DFT results

crystal & case & method & remark & result \\
\hline
gaseous AuCl(CNMe) & name: chloro(methyl isocyanide)gold & binary-encounter-Bethe (BEB) theory on Hartree-Fock orbitals with an ωB97M-V threshold & not checked against measurements; Hartree-Fock's electronic state may differ from DFT's & total electron-impact ionization cross section at 70 eV 15.0 Å²; total electron-impact ionization cross section at 100 eV 14.7 Å²; total electron-impact ionization cross section at 200 eV 11.9 Å²; total electron-impact ionization cross section at 500 eV 7.11 Å²; total electron-impact ionization cross section at 1000 eV 4.34 Å² \\
gaseous PtH & name: platinum monohydride & ωB97X-D3(BJ) & - & Pt-H distance 1.528 Å \\
mono-H-terminated Si(100)-(2×1) (one H bonded to each dimer atom) & etch step (*Si)2(*SiH)SiH + HF(g) + H2O(g) → (*Si)2SiHF + *SiH2 + H2O(g) (HF breaking the Si-Si dimer bond, with H2O as the proton's relay), periodic surface cell, 1.18 nm² in area & r2SCAN+rVV10 & - & length of the new Si-F bond in the product 1.61 Å; length of the new Si-H bond in the product 1.48 Å \\
bare Mo(110) & reaction MoOF4 → MoOF3* + F* at a full inhibitor layer of aniline (bound by aniline → C6H6N* + ½ H2; 2.6 per nm²), 1.54 nm² cell & r2SCAN+rVV10 & the inhibitors move aside, over an unknown barrier & Bader charge of the reacting F atom at the transition state -0.74 e \\